First-principles data

DD-PBE0 on HSE06 geometries run on monoclinic HfO2, Tc replacing Hf, charge 0, spin 3/2, about C1 symmetry, nucleus: Hf with 7 O at 2.05 to 2.27 Å, 3.35 Å from the atom with the most spin (remark: hardly checked against measurements for such a metal; the isotropic part lacks core polarization) finished: isotropic ¹⁷⁷Hf hyperfine coupling a = 6.65 MHz, axial ¹⁷⁷Hf hyperfine coupling b (A∥ = a + 2b) = 0.36 MHz